DFT results

clean monoclinic ZrO$_2$($\bar{1}$11) slab, surface Zr atom (bonded to 7 O, and to S of the adsorbate; 1.5 Å below the adsorbate-free surface's top heavy atom) beside reacted MeSH (split into CH3S (on Zr) and H (on O)), coverage 0.75 per nm²; r2SCAN ΔSCF on r2SCAN+rVV10 geometries (remark: its lab check passed, but had no case like this; other products may be lower; less sure for a transition metal in a compound); core-level Zr 3d5/2 binding-energy shift (relative to the substrate's own line) 0.03 eV; initial-state part of the Zr 3d5/2 shift (relative to the substrate's own line) 0.07 eV; final-state (screening) part of the Zr 3d5/2 shift (relative to the substrate's own line) -0.04 eV
clean Ru(0001) surface, Zr atom (bonded to H, 3 N and C, and to 2 Ru of the surface) of intact adsorbed ZrCp(NMe2)3, coverage 0.99 per nm²; PBEsol ΔSCF on r2SCAN+rVV10 geometries (remark: not checked against measurements; partly dissociated, with a bond stretched by over 18%; less sure for a transition metal in a compound); core-level Zr 3d5/2 binding-energy shift (relative to Zr bonded to 3 N and 5 C in gaseous ZrCp(NMe2)3, after adding the adsorbate-free surface's work function) -0.28 eV
amorphous SiO$_2$ with 4.1 OH groups/nm², Zr atom (in C5H5Zr; bonded to 5 C, and to 3 O of the surface) of the adsorbed product of the step O-H* + (O)2Zr(C5H5)(NMe2)* → (O)3Zr(C5H5)* + HNMe2 (earlier: ZrCp(NMe2)3 binds at O-H and loses NMe2 as HNMe2, then the grafted group loses NMe2 as HNMe2 to another O-H), coverage 0.69 per nm²; HSE06 ΔSCF on r2SCAN+rVV10 geometries (remark: not checked against measurements; one small patch, and a learned potential made the glass; the surface is metastable, as it has a lower form; the product may have lower forms; less sure for a transition metal in a compound); core-level Zr 3d5/2 binding-energy shift (relative to Zr bonded to 3 N and 5 C in gaseous ZrCp(NMe2)3) 2.47 eV